First-principles data

Within r2SCAN with HSE06 band edges, N_O in beta-Mg2V2O7 (site 2i at 0.29 0.58 0.04) (remark: further charges may be stable) is found to have a (+1/+3) charge transition level above the VBM of 1.39 eV, a (+1/+3) charge transition level below the CBM of 2.93 eV, a (-1/+1) charge transition level above the VBM of 2.14 eV and a (-1/+1) charge transition level below the CBM of 2.18 eV.
W on Ta's site in Sr2TaN3 [Cmc21] was studied in DD-RSH-CAM (remark: further charges may be stable), where its (0/+1) charge transition level above the VBM equals 3.42 eV, its (0/+1) charge transition level below the CBM equals 0.46 eV, its (-1/0) charge transition level above the VBM equals 3.82 eV and its (-1/0) charge transition level below the CBM equals 0.05 eV.
V_O in Nb2O2(Se2O5)(SeO3)2 [Pc, monoclinic] (site 2a at 0.59 0.1 0.33) was studied in r2SCAN with HSE06 band edges (remark: further charges may be stable), where its (0/+2) charge transition level above the VBM equals 1.93 eV and its (0/+2) charge transition level below the CBM equals 1.78 eV.
Within r²SCAN, a (111)-oriented surface of Nb2C [Pbcn, orthorhombic] (Nb-terminated, with Nb, Nb and 2 C beneath) is found to have an outward shift δz of outer Nb atoms with respect to mid-slab of -0.21 Å.
Within r2SCAN with HSE06 band edges, Fe on Cu's site in Cu2CdGeSeS3 [Cm] (in the growth that favours it most) (remark: further charges may be stable) is found to have a ΔH_f (E_F = E_VBM + E_g/2) of 0.48 eV.
Within r2SCAN with HSE06 band edges, P on Si's site in Cu2HgSiSe2S2 [Fmm2] (in the growth that favours it most) is found to have a ΔH_f (E_F = E_VBM + E_g/2) of 1.23 eV.
Within r²SCAN, selenium dissolved at low concentration in Y5Ru2 [C2/c, monoclinic] (remark: it replaces Ru) is found to have an enthalpy of solution at saturation of 0.50 eV and a change in volume on solute incorporation of 7.9 Å³ per solute atom.
Within HSE, a (010)-oriented surface of CdGeAsP [Cc, monoclinic] (CdAs-terminated, with Ge beneath, from the bulk band edges) is found to have an ionisation energy of 5.30 eV.
Within r2SCAN+rVV10 with HSE06 band edges, V_P in Ba2GeP2 [P2_1/c, monoclinic] (site 4e at 0.24 0.6 0.66, in the growth that favours it most) (remark: further charges may be stable) is found to have an energy of formation for net charge +1 with the electron chemical potential at the VBM of 0.12 eV.
Within r²SCAN, a dilute V solute in SrCo2Ge2 [I4/mmm] (remark: it replaces Co) is found to have an enthalpy of solution at saturation of 1.01 eV, a change in volume on solute incorporation of 5.6 Å³ per solute atom and a magnetic moment of the solute atom of 1.8 μB.
A (101)-oriented surface of Fe2Rh4ZnGa [P4/mmm, tetragonal] (ZnGa-terminated, with 2 Rh beneath) was studied in r²SCAN, where its work function φ equals 4.66 eV.
Within HSE, Tl2Co3F8 [C2/m, monoclinic] is found to have a theoretical monolayer band gap of 4.81 eV.
Sc_i in orthorhombic LaScO3 [Pnma, orthorhombic] was studied in r2SCAN with HSE06 band edges, where its (+2/+3) charge transition level above the VBM equals 4.27 eV, its (+2/+3) charge transition level below the CBM equals 1.58 eV, its (+1/+2) charge transition level above the VBM equals 4.67 eV, its (+1/+2) charge transition level below the CBM equals 1.17 eV, its (0/+1) charge transition level above the VBM equals 4.97 eV and its (0/+1) charge transition level below the CBM equals 0.88 eV.
Within r²SCAN, a (100)-oriented surface of ScPt2Si [Cmcm, orthorhombic] (ScPt2Si-terminated, with ScPt2Si beneath) is found to have a tensile surface stress τ averaged over in-plane directions of 1.9 N/m.
Sc5O2 [C2/c, monoclinic] was studied in r²SCAN, where its ΔE_f equals -1.79 eV/atom.
Within r2SCAN with HSE06 band edges, F_O in pre-perovskite PbTiO3 [I4/m, tetragonal] (site 8h at 0.26 0.55 0) (remark: further charges may be stable) is found to have a zero-phonon energy for hole capture at a centre of charge 0 of 2.93 eV, a structural relaxation energy after a defect of charge 0 captures a hole of 0.77 eV, an average phonon energy for hole capture in charge state 0 of 79 meV, a lower limit of the Huang-Rhys parameter for hole capture at q = 0 of 9.8, a classical NMP hole-capture barrier (initial charge state 0) of 1.50 eV and a photoluminescence peak energy for radiative recombination of a valence-band hole with the defect in charge state 0 of 2.16 eV.
A neutral Si vacancy in Ba2Si3O8 [P21] (site 2a at 0.15 0.93 0.89, Si-rich) was studied in r²SCAN, where its defect formation enthalpy ΔH_f equals 12.15 eV.
The (Si_N–Si_N) defect complex in beta-Si3N4 [P6_3/m, hexagonal] was studied in HSE (remark: Si_N–Si_N(-4) may not be converged; some electrons of Si_N–Si_N(-4) may be the host's own), where its binding energy of the complex for (Si_N–Si_N)^-4 from Si_N^-1 + Si_N^-1 + 2 e⁻ (isolated defects minus complex) equals 0.96 eV.
Zn on Sr's site in Sr2ZnPdO5 [Cmc21] (site 4a at 0 0.1 0, in equilibrium with the phases into which the crystal would decompose) was studied in r2SCAN with HSE06 band edges, where its ΔH_f (E_F = E_VBM + E_g/2) equals 0.61 eV.
Within r2SCAN with HSE06 band edges, Sc_Al in ScAlCO [P6_3mc, hexagonal] (in the growth that favours it most) is found to have an energy of formation for net charge 0 with the electron chemical potential at the VBM of 1.08 eV.
Within r2SCAN+rVV10, a (103)-oriented surface of BaPd2Sb2 [I4/mmm, tetragonal] (Pd-terminated, with Sb beneath) is found to have a surface energy of 0.71 J m-2.
The (S_O–Ag_Zn) defect complex in ZnO was studied in r²SCAN, where its binding energy of the complex for (Ag_Zn–S_O)^0 from Ag_Zn^0 + S_O^0 (isolated defects minus complex) equals 0.51 eV and its binding energy of the complex for (Ag_Zn–S_O)^-1 from Ag_Zn^-1 + S_O^0 (isolated defects minus complex) equals 0.19 eV.
The (10-10) surface of Tl4V2O7 [P-3m1] (ending in 2 Tl over O) was studied in r²SCAN, where its outward shift δz of outer Tl atoms with respect to mid-slab equals -0.20 Å.
Within r2SCAN+rVV10 with HSE06 band edges, Zn_Te in MgZnTe2 [I-42d, tetragonal] (in the growth that favours it most) is found to have an energy of formation for net charge +2 with the electron chemical potential at the VBM of 0.78 eV, an energy of formation for net charge +1 with the electron chemical potential at the VBM of 1.75 eV, an energy of formation for net charge 0 with the electron chemical potential at the VBM of 2.90 eV, an energy of formation for net charge -1 with the electron chemical potential at the VBM of 4.90 eV, an energy of formation for net charge -2 with the electron chemical potential at the VBM of 7.41 eV and an energy of formation for net charge -3 with the electron chemical potential at the VBM of 10.71 eV.